| Crystal | Space group | Functional | Remark | Formation energy per atom [eV atom⁻¹] | experiment |
|---|---|---|---|---|---|
| Cu1 Pt1 | No. 194 | r2SCAN meta-GGA | doubtful: it includes the strain energy of another functional's geometry | -0.2 | - |
| ordered HfGa0.75Al0.25 | No. 47 | RPBE | - | -0.4 | - |
| CaLa2Cu2O6 | I4/mmm | DFT (PBEsol) | - | -2.4 | - |
| Cl8 Li6 Zn1 | No. 225 | DFT (PBE) | doubtful: it includes the strain energy of another functional's geometry | -1.7 | - |
| PdPtS2 | Pmm2 | r2SCAN meta-GGA | doubtful: it includes the strain energy of another functional's geometry | -0.5 | - |
| Gd3Pd4Bi8 | Pbam | PBE+U | - | -0.5 | - |
| As1 Os1 P1 | No. 31 | r²SCAN+D3(BJ)+SOC | doubtful: it includes the strain energy of another functional's geometry | -0.5 | - |
| IrPt3GeSi3 | Pm | SevenNet-0 (machine-learned potential) | - | -0.6 | - |
| orthorhombic tridymite (SiO2) | No. 20 | r²SCAN+rVV10 | doubtful: it includes the strain energy of another functional's geometry | -3.1 | SiO2 (alpha, P3121): formation enthalpy -910.94 kJ/mol (298 K) |
| HfZrFe2Si2 | P-62m | SevenNet-l3i5 (machine-learned potential) | - | -0.8 | - |
| In4PAs3 | R3m | PET-OMat-S+D3(BJ) (machine-learned potential) | - | -0.2 | - |
| CaCu5-type LaCu5 | - | DFT (PBEsol) | - | -0.1 | formation enthalpy -75.7 kJ/mol (298 K) |